Computed values

crystal, theory, remark, calculated dielectric film band gap (E_g) [eV]
amorphous LaO₀.₉₁N₀.₃₉/ML MoTe₂ heterojunction, dielectric-dependent PBE0, a learned potential made the glass; this method failed its lab check, 2.799
amorphous Si₀.₆Hf₀.₄O₂/3C-SiC heterojunction, dielectric-dependent PBE0, a learned potential made the glass; this method failed its lab check, 7.980
amorphous Si₀.₆B₀.₄O₀.₇₂N₀.₇₂/4H-SiC heterojunction, dielectric-dependent PBE0, a learned potential made the glass, 6.741
amorphous P₀.₈La₀.₂O₂.₃/4H-SiC heterojunction, dielectric-dependent PBE0, a learned potential made the glass, 9.031
amorphous Mg0.6Sc0.4O1.2 on 4H-SiC, dielectric-dependent PBE0, a learned potential made the glass, 5.870
amorphous Er0.7Zn0.3O1.35 on Si, dielectric-dependent PBE0, a learned potential made the glass; this method failed its lab check; 4f levels left out, 4.848
amorphous La₀.₇Y₀.₃O₁.₂₉N₀.₁₄/4H-SiC heterojunction, dielectric-dependent PBE0, a learned potential made the glass, 3.644
amorphous La₂Sn₂O₇/4H-SiC heterojunction, dielectric-dependent PBE0, a learned potential made the glass, 4.462
amorphous GaYO₃/SiGe heterojunction, dielectric-dependent PBE0, a learned potential made the glass; this method failed its lab check, 5.423
amorphous BTaO4 on monolayer WS2, dielectric-dependent PBE0, a learned potential made the glass; this method failed its lab check, 6.521
amorphous Zr₀.₆Mg₀.₄O₁.₆/GaN heterojunction, dielectric-dependent PBE0, a learned potential made the glass, 6.003
amorphous Al0.5Zr0.5O1.07N0.46 on GaN, dielectric-dependent PBE0, a learned potential made the glass, 4.397
amorphous Ta₀.₈La₀.₂O₂.₃/Ge heterojunction, dielectric-dependent PBE0, a learned potential made the glass; this method failed its lab check, 5.689
amorphous Ca₂Ta₂O₇/4H-SiC heterojunction, dielectric-dependent PBE0, a learned potential made the glass, 6.343
amorphous Zr0.9Al0.1O1.19N0.51 on GaN, dielectric-dependent PBE0, a learned potential made the glass, 3.822
amorphous Mg₀.₇Y₀.₃O₀.₈₄N₀.₂₁/4H-SiC heterojunction, dielectric-dependent PBE0, a learned potential made the glass, 4.020